Calculated properties

Formula & Symmetry & System & Functional & Remark & Result \\
\hline
Al1 Cu4 & P213 & r²SCAN geometry & HSE & - & ρλ at constant λ 17.8 ×10⁻¹⁶ Ω m² \\
AlMe3 adsorbed on AlN(0001), with OH on three in four of the top Al atoms and H2O on the rest & - & molecularly adsorbed at 1.00 per nm² & r2SCAN+rVV10 & the slab has an unscreened polarization field; the surface is metastable, as it has a lower form & Bader net charge on the adsorbed molecule or its fragments 0.05 e; E_vac(after adsorption) − E_vac(before adsorption) 0.78 eV \\
As1 In1 & F-43m & coherent twin interface on the (111) plane, rotation-type twin, biaxially compressed by 2% in the fault plane & LDA on r2SCAN geometries & - & electron potential-energy step across the fault, towards the cation face 0.001 eV \\
Ru & Fm-3m & Ru vacancy at the coherent (111) twin boundary & PBEsol on r2SCAN geometries & not checked against measurements; the reference site may not be converged & segregation energy at the site closest to the fault plane (negative = bound) -0.081 eV; segregation energy at the lowest-energy site near the fault (negative = bound) -0.145 eV \\
insertion HfI4(g) + SiCl2(g) → Hf(SiCl2I)I3(g) & - & - & r2SCAN-D4//ωB97X-D3(BJ) & the same calculation in ωB97M-V missed its lab check on transition metals' reaction enthalpies; the bond is only partly broken in the product & reaction enthalpy ΔH_r (298 K) -65.7 kJ mol⁻¹ \\
amorphous SiO_x (x = 1.5) in a supercell of composition Si44O66 & - & reaction Si-Si + H2O → Si-OH + H-Si of one molecule with one Si-Si bond, one typical site, d(Si–Si) = 2.33 Å, attacked Si bound to 3 O + 1 Si, leaving Si to 1 O + 3 Si, ∠(attacked–leaving–neighbor) = 104°, 108°, 114° & r2SCAN+rVV10 & barely checked against measurements; the glass is a bond-switching model; other bonds change too; probably about 0.2 eV too low, to judge by coupled cluster on molecules; the highest of 2 saddles & transition-state energy relative to the gas-phase molecule and pristine glass 1.93 eV; energy barrier relative to the most stable pre-reaction complex at the bond 2.41 eV \\
a-Ga2O3 & - & Ga atom (bonded to 5 O at 1.85 to 2.03 Å), undefected host, quenched structure no. 3 & HSE06 on r2SCAN geometries & such values missed their lab check; a learned potential made the glass & ⁷¹Ga quadrupolar coupling constant C_Q -20.4 MHz \\
gas-phase reaction TaI2 → TaI + I & - & - & CCSD(T)//PBE0-D3(BJ) & a ground state's spin is unsure; spin-orbit coupling is treated only roughly & bond dissociation enthalpy, ΔH_298 386.4 kJ mol⁻¹ \\
Si-N bond breaking by H2O (H2SO4-assisted, aqueous, Si3N4 cluster model Si(NH2)2F-NHSiH3) & - & 3 additional explicit water molecules, 1 M preassociated etchant, associative pathway & LC-ωPBE-D3(BJ)/SMD//B3LYP-D4 & this method missed its lab check; the change with temperature is unreliable; probably overstates the barrier, as another protonated group would leave first; ωB97M-V's Si-N barriers are far below those from measured etch rates & lg(k/s⁻¹) per bond from Eyring theory at 80 °C and c(preassociated etchant) = 1 mol/L 1.9; lg(k/s⁻¹) per bond from Eyring theory at 160 °C and c(preassociated etchant) = 1 mol/L 3.9 \\
amorphous InGaZnO_x (In/Ga/Zn molar ratio 1/1/2) & - & Ga atom (neighbours O at 1.83, 1.91, 1.99, 2.03 and 2.20 Å; nearest metal Zn at 2.98 Å; 2.49 Å from the defect) at an O vacancy (charge +2; the missing O was bonded to 1 In, 1 Ga and 2 Zn; nearest metals Zn at 1.7 Å, In at 2.3 Å, Ga at 2.5 Å, Zn at 3.1 Å and Zn at 3.3 Å) & r2SCAN ΔSCF & not checked against measurements; a learned potential made the glass; includes a lasting rearrangement of the glass; without the cell's charged background, about 0.2 eV higher per unit of positive charge & ΔBE(Ga 2p) relative to the Ga mean in the defect-free film 0.33 eV \\
Zn(dmap) adsorbed on Cu(111) & - & dmap: 1-dimethylamino-2-propoxide & optB88-vdW//rev-vdW-DF2 & the same calculation in rev-vdW-DF2 missed its lab check & formation energy relative to Zn(s), CH4(g), H2O(g), NH3(g) and H2(g) 3.11 eV \\
a layer of atomic F on the Rh(111) surface & - & 10.6 F atoms/nm² & r2SCAN+rVV10 on rescaled rev-vdW-DF2 geometries & the same calculation in rev-vdW-DF2 missed its lab check on pure metals; the slab may have a lower magnetic state & mean adsorption energy per F atom (F taken from gaseous HF minus ½ H2, negative if exothermic) 0.16 eV \\
gas-phase reaction SnMe3(Me-amd) → SnMe2(Me-amd) + Me & - & Me-amd: N,N'-dimethylacetamidinato & a collision-limit estimate on r2SCAN-D4//PBE0-D3(BJ) & not checked against measurements & log10 of an upper bound on the high-pressure rate constant in s⁻¹ at 200 °C -8.9; log10 of an upper bound on the high-pressure rate constant in s⁻¹ at 300 °C -4.0; log10 of an upper bound on the high-pressure rate constant in s⁻¹ at 400 °C -0.6 \\
pyridine adsorbed on bare anatase TiO2(101) & - & molecularly adsorbed at 0.86 per nm² & ωB97M-V//r2SCAN+rVV10 & - & adsorption energy E_ads (negative = exothermic) -1.38 eV \\
gas-phase reaction SiH3OH → SiH2O + H2 & - & - & transition-state theory on r2SCAN-D4//PBE0-D3(BJ) with Lindemann falloff & the same calculation in ωB97M-V missed its lab check on main-group rates & log10 of the rate constant in s⁻¹ at 300 °C in 100 Pa of N2 -10.7 \\
Ir_2/α-MoO3(010) (clean surface) & - & without surface reaction & GGA-PBEsol & the same calculation in r2SCAN+rVV10 missed its lab check; an atom lies within the surface & energy of the heaped or upright form less the flat-lying form 1.88 eV \\
hydroxylated m-HfO2 (-111) surface, terminal OH density 2.3 nm⁻² and bridging OH density 2.3 nm⁻², following replacement of 1.5 OH nm⁻² by F & - & reaction OH(surface) + HF(g) → F(surface) + H2O(g), surface unit cell of 1.31 nm² & RPBE//r2SCAN+rVV10 & not checked against measurements & mean energy change of the reaction on going from zero to this coverage -0.60 eV; average ΔE of reaction over the coverage range from 0.8 per nm² to the present coverage -0.55 eV \\
TiSi2 & Cmcm & Si vacancy & PBEsol + transition-state theory with r2SCAN vibrations & the same calculation in r2SCAN missed its lab check on diffusion in compounds & log10 D_d ∥ c (defect diffusivity in cm²/s, T = 300 °C) -5.4 \\
wurtzite GaN & P63mc & Gd_Ga, charge-neutral & PBEsol (partly with r2SCAN force constants) + T-matrix & not checked against measurements; from a small supercell, whose images affect the defect strongly & resonant frequency of phonon–defect scattering 2.5 THz \\
(001) silicon with ZrO2 over an interlayer of SiO2 & - & mean line of the regular Si atoms inside the amorphous SiO2 on the channel's lower face in a stack & PBEsol ΔSCF on HSE06 geometries & one small model of the interface; the frozen core made Si's shifts 12% too large in test molecules; includes this model's interface dipole & Si 2p BE shift (reference: mean Si⁰ peak position inside the Si layer) 3.58 eV \\
Al–H bond cleavage in AlH(N(CH3)3)* to form Al(N(CH3)3)* and H* on Pt(111) & - & - & r2SCAN+rVV10//rev-vdW-DF2 & the same calculation in rev-vdW-DF2 missed its lab check; a pose with a barely broken bond is lower; the saddle is mainly another motion than the bond's breaking & forward activation barrier from the adsorbed reactant 0.00 eV \\
Ce-substituted ZrO2 with the tetragonal P42/nmc structure and an Ce cation fraction of 6.25% & - & in-plane cell vectors of the polar phase's (111) plane scaled by -3% biaxial strain, own orientation of lowest energy, one special quasi-random Zr30Ce2O64 cell & r2SCAN+rVV10 & not checked against measurements; the tetragonal cell is distorted, and is tetragonal only on average & smallest of the three pseudocubic lattice parameters 5.140 angstrom; intermediate pseudocubic lattice parameter 5.156 angstrom; length of the longest pseudocubic cell edge 5.310 angstrom \\
dissociation of adsorbed CH3CH2CH2 into CH3CHCH2* and H* on Al-terminated RuAl(100) & - & - & harmonic transition-state theory on rev-vdW-DF2 & this method missed its lab check on barriers & log10(k_1/s⁻¹), forward step, T = 200 °C 3.0; log10(k_1/s⁻¹), forward step, T = 300 °C 4.8; log10(k_1/s⁻¹), forward step, T = 400 °C 6.0; log10 of the backward rate constant in site⁻¹ s⁻¹ at 300 °C and unit coverages 8.0 \\
atomic O adsorbed on amorphous SiO2 with 2.1 OSiMe3 and 2.1 OH per nm² & - & coverage 0.69 per nm², reacted: CH3O (with CH3 from the surface, on Si) & HSE06-D3//r2SCAN+rVV10 & not checked against measurements; one small patch, and a learned potential made the glass; the surface is metastable, as it has a lower form; other products may be lower & adsorption energy with surface reaction, referenced to the gas-phase molecule (exothermic negative) -5.25 eV \\